crystal & system & method & computed band gap [eV] \\
\hline
Bi3 S2 Sb3 Se1 Te6 & two-dimensional structure, +0.8% biaxial strain in its plane & HSE06@PBE & 1.3 \\